DFT results

polar orthorhombic (Pca21) ZrO2 with Ga on 6.25% of the cation sites and Ta on 6.25% of the cation sites, stress-free, one quasi-random Zr28Ga2Ta2O64 cell, single domain, axis 1 the long one and 3 along the polarization as counted from fluorite / DFT-r2SCAN (remark: not checked against measurements) / piezoelectric coefficient d33 -2.1 pm/V / piezoelectric coefficient d31 -8.4 pm/V / piezoelectric coefficient d32 -3.2 pm/V / piezoelectric coefficient d15 -7.0 pm/V / piezoelectric coefficient d24 11.6 pm/V / film piezoelectric modulus d33,f under substrate clamping, along c -4.86 pm/V
hydroxylated monoclinic ZrO2(-111), with 4.5 bridging OH per nm², after replacing 0.8 OH per nm² by F, 1.33 nm² cell / r²SCAN+rVV10 (remark: from a provisional projection) / avg. ICOHP (Zr–O back bonds, intact), before modification, surface Zr binding 1 added F -3.87 eV / ICOHP_avg,after of retained Zr–O back bonds for surface Zr coordinated by 1 added F -3.74 eV
prereaction complex for the ligand exchange CrO2Cl2(g) + AlH3(g) → CrH(O)2Cl(g) + AlH2Cl(g), singlet / PW6B95-D3(BJ)//ωB97X-D3(BJ) (remark: not checked against measurements) / ΔH(298 K) relative to separated reactants -47.1 kJ/mol
Sn2Au4K [I-4c2], r2SCAN structure / DFT-HSE06 / a-axis ρ₀λ figure of merit in the constant-mean-free-path approximation 22.1 ×10⁻¹⁶ Ω m² / resistivity–mean free path product for transport along c, constant-λ approximation 13.7 ×10⁻¹⁶ Ω m² / ρλ product (constant mean free path, from the direction-averaged conductivity) 18.3 ×10⁻¹⁶ Ω m²
Mg single atom + V_Te(top) in free-standing 1H-MoTe2 monolayer / r²SCAN+rVV10 (remark: not checked against measurements; assumes that the spin changes freely) / top-to-bottom penetration barrier (Eb) from the as-landed adsorbed state 3.10 eV / penetration barrier from below, relative to the landing site 1.36 eV
carbon-depositing step CH3C(C)O* → CH3CO* + C* on the (111) face of nickel / harmonic transition-state theory on RPBE//rev-vdW-DF2 / lg(k_fwd/s⁻¹) at 200 °C -1.2 / lg(k_fwd/s⁻¹) at 300 °C 1.2 / lg(k_fwd/s⁻¹) at 400 °C 2.9 / log₁₀(k_−1/s⁻¹), reverse step, per site with θ = 1 for each reacting adsorbate, T = 300 °C 7.6
ordered Hf0.5Zr0.5O2 [Cmmm], Si_{O} center, on the 4g site with 1 Hf + 2 Zr neighbours at a mean 2.10 Å, in the growth that favours it most, with chemical potentials relative to the elements of -0.02 eV for Si and -4.64 eV for O / r²SCAN with HSE06 band edges (remark: the host itself is unstable; the chemical potentials are unsure; not checked against measurements) / defect formation energy ΔHD,q (q = +4, EF = EV) -10.90 eV / defect formation energy ΔHD,q (q = +3, EF = EV) -6.81 eV / defect formation energy ΔHD,q (q = +2, EF = EV) -2.58 eV / defect formation energy ΔHD,q (q = +1, EF = EV) 1.35 eV / defect formation energy ΔHD,q (q = 0, EF = EV) 5.38 eV / defect formation energy ΔHD,q (q = -1, EF = EV) 9.82 eV
gas-phase reaction Ba(iPr-amd)2 + H2O → Ba(OH)(iPr-amd) + HiPr-amd, iPr-amd: N,N'-diisopropylacetamidinato / r²SCAN-D4//PBE0-D3(BJ) (remark: not checked against measurements; the saddle lies below the separated products; the reactants first form a complex; the barrier from the reactants' complex may be much higher) / single-step enthalpy barrier at 298 K from separated reactants -78.7 kJ/mol
elementary step MoO(OH)Br2* + H* → MoOBr2* + H2O* on β-Mo2N(001) with mixed Mo/N termination / optB88-vdW//rev-vdW-DF2 (remark: this method puts whole depositions too far uphill) / reaction energy at infinite separation of the adsorbed species 1.52 eV
rutile tin dioxide, Fe_{Sn} center, charge +1, 3 unpaired electrons, no free-carrier scattering, 1e20 defects/cm³ / r²SCAN + T-matrix and Boltzmann transport (remark: this method missed its lab check on dopants that give free carriers; the defect's scattering is probably a little low; leaves out scattering by the defect's spin or reorientation; the change in the bonds probably reaches beyond the atoms calculated) / mean phonon-defect scattering rate τ⁻¹ at a frequency of 1.5 THz 0.56 ns⁻¹ / mean phonon-defect scattering rate τ⁻¹ at a frequency of 2 THz 2.0 ns⁻¹ / mean phonon-defect scattering rate τ⁻¹ at a frequency of 3 THz 27 ns⁻¹ / mean phonon-defect scattering rate τ⁻¹ at a frequency of 4 THz 52 ns⁻¹ / mean phonon-defect scattering rate τ⁻¹ at a frequency of 6 THz 77 ns⁻¹ / mean phonon-defect scattering rate τ⁻¹ at a frequency of 8 THz 100 ns⁻¹
CoSi2, B step (close-packed, with a triangular microfacet) on the (111) surface, fluorite structure, unreconstructed, terrace ending in a whole Si-Co-Si layer, one layer high, from the vicinal (221) surface with terraces 10.8 Å wide, third lowest-energy edge termination in PBEsol at midway chemical potentials, whose least coordinated atom is Co with 4 neighbours, with 1 fewer Si atom per period than the crystal and its terraces would have / DFT-PBEsol (remark: such dipoles came out smaller than the few measured ones) / step dipole moment per repeat unit (positive when it reduces the work function) 0.467 D
the gas-phase dissociation MoCp(NH2) → MoCp + NH2 / B2GP-PLYP-D3(BJ)//ωB97X-D3(BJ) (remark: not checked against measurements) / BDE at 0 K 4.42 eV
the reaction cyclo[CCHCHCHCH]* → cyclo[CCCHCHCH]* + H* on Al/Co-terminated CoAl(110) / r²SCAN+rVV10//rev-vdW-DF2 (remark: the same calculation in rev-vdW-DF2 missed its lab check; the slab's lower magnetic state isn't used) / activation barrier relative to the adsorbed reactant 0.28 eV
ZB GaN:Mg,O (8.33% of cations replaced by Mg, 8.33% of anions by O), stress-free, one quasi-random Ga44Mg4N44O4 cell / HSE06 on r²SCAN+rVV10 geometries (remark: this method missed its lab check) / computed energy gap (counting any defect levels) 2.97 eV
gaseous SnMe2(vinyl), name: dimethyl(vinyl)tin / binary-encounter-Bethe (BEB) theory on Hartree-Fock orbitals with an ωB97M-V threshold (remark: not checked against measurements) / electron-impact total ionization cross section (TICS) at 50 eV 14.7 Å² / electron-impact total ionization cross section (TICS) at 70 eV 15.2 Å² / electron-impact total ionization cross section (TICS) at 100 eV 14.4 Å² / electron-impact total ionization cross section (TICS) at 200 eV 11.0 Å² / electron-impact total ionization cross section (TICS) at 500 eV 6.26 Å² / electron-impact total ionization cross section (TICS) at 1000 eV 3.75 Å²
the aqueous cleavage of the Ge-H bond of Ge(SiH3)2F-H (a cluster model of SiGe) by F⁻, 3 further explicit waters, etchant at 1 mol/L, an alternative to the lowest path found, associative path / ωB97M-V/SMD//B3LYP-D4 (remark: this method missed its lab check; rough, as a constrained structure stands in for a saddle; ωB97M-V's barriers for Ge and SiGe are far above those from measured etch rates) / free energy of activation ΔG_act (25 °C, max. rise from reactants or any prior minimum) 153.7 kJ/mol
amorphous Si3N4 with 4.3 NH2 and 4.3 NH per nm², bis(ethylcyclopentadienyl)ruthenium adsorbed on a full inhibitor layer of CF3COOH (bound by CF3COOH + NH2* → C2O2F3* + NH3; 3.4 per nm²), less one molecule per cell,, 1.16 nm² cell / rev-vdW-DF2//r²SCAN+rVV10 (remark: not checked against measurements; one patch of a glass that a learned potential made; the slab has a lower form) / molecular adsorption energy, E(surface + molecule) − E(surface) − E(molecule) -0.74 eV
alpha-quartz germanium dioxide, B_{Ge} center, charge 0, spin 1/2, about C1 symmetry, nucleus: Ge with 4 O at 1.74 Å, 4.43 Å from the atom with the most spin / DFT-HSE06 (remark: the isotropic part lacks core polarization) / principal HFCC A(⁷³Ge), smallest in magnitude 0.76 MHz / germanium-73 hyperfine tensor eigenvalue with the middle absolute value 0.79 MHz / ⁷³Ge A-tensor eigenvalue of largest magnitude 0.81 MHz
Co-doped (20-21)[1-210] symmetric tilt grain boundary in hcp Ru, substituting for Ru, 4.18 solute atoms per nm² / PBEsol + Landauer transport (remark: the same calculation in r2SCAN missed its lab check on pure metals' clean boundaries; what a magnetic solute adds depends strongly on the functional; the functionals differ on the solute's moment; may not be converged; its magnetic state is unsure) / impurity-induced excess boundary resistance (resistance × area) 0.093 fΩ m² / RA 0.565 fΩ m² / ⟨R⟩, average electron reflection probability 45.8 % / G/A (Landauer) 0.8106 ×10¹⁵ S/m²
interstitial H in amorphous Ga-Zn oxide (Ga:Zn = 1:1), 162-atom sample no. 4 / DFT-r2SCAN (remark: a learned potential made the glass; not checked against measurements; the RPA puts such levels lower in energy) / energy below the CB edge at which the formation energies of the most stable +1 site and the most stable -1 site cross (hydride only for charge -1) -0.49 eV / energy separation EC − ET for the +1/-1 transition between the lowest-energy sites of the two charge states -0.49 eV
amorphous In-Ga-Zn oxide (In:Ga:Zn = 5:1:3), O atom (bonded to 3 In and 1 Zn at 2.03 to 2.34 Å), defect-free, quenched sample 4 / DFT-r2SCAN (remark: such values missed their lab check; a learned potential made the glass; the sign means little, as η is near 1) / C_Q (e²qQ/h) of ¹⁷O -1.39 MHz / electric field gradient asymmetry parameter 0.97
the reaction SiBr2Cl* → SiBr2* + Cl* on Si-terminated C49-TiSi2(021) (axes a < c < b) / optB88-vdW//rev-vdW-DF2 (remark: not checked against measurements) / reaction energy at infinite separation of the adsorbed species -0.55 eV
amorphous Ga2O3, Ga atom (bonded to 4 O; 3.69 Å from the defect) at interstitial H (charge +1; as a hydroxyl; nearest metals Ga at 2.4 Å, Ga at 2.5 Å, Ga at 2.5 Å, Ga at 2.7 Å and Ga at 2.8 Å) / DFT-r2SCAN (remark: not checked against measurements; a learned potential made the glass; without the cell's charged background, about 0.2 eV higher per unit of positive charge; with the core hole its sign may differ) / Ga 1s XPS binding energy shift (initial-state approximation) referenced to the mean of all Ga sites in the defect-free film -0.15 eV / initial-state contribution to the Ga 1s binding energy shift, referenced to the same atom with no defect present -0.16 eV
gaseous [TiBr4]2 / PBE0-D3(BJ) / Ti-Br bond distance, center to ligand 2.310 angstrom / q_IAO of the central Ti 1.04 e / QTAIM charge on the central Ti 1.91 e / distance between the two central atoms 5.033 angstrom